Simulation summary

| crystal | space group | functional | density of states N(E) averaged over approximately E_F ± 0.2 eV [states/eV per atom] |
|---|---|---|---|
| Se3 Ta2 | P2_1/m | HSE06 | 0.323 |